Simulation summary

Task: estimate the DD-r2SCAN result for an In–Zn defect pair (In_Si–Zn_Si) in diamond cubic Si (space group Fd-3m) (total spin moment of 1 μB in the 0 charge state and 0 μB in the -1 charge state) (remark: depends on the cell's size).
Answer: mass-weighted displacement ΔQ between the charge states (0/-1) 0.69 amu^½ Å and largest displacement of an atom between the charge states (0/-1) 0.04 Å

Task: estimate the HISS result for a N–N defect pair (N_O–N_O) in monoclinic HfO2 (at O sites with 3 Hf neighbors (average 2.08 Å) and 3 Hf neighbors (average 2.08 Å), spin moment 1 μB in the +1 charge state and 0 μB in the 0 charge state) (remark: it has rearranged away from the named sites; one charge is never the lowest (negative U)).
Answer: mass-weighted displacement ΔQ between the charge states (+1/0) 4.61 amu^½ Å and largest displacement of an atom between the charge states (+1/0) 0.41 Å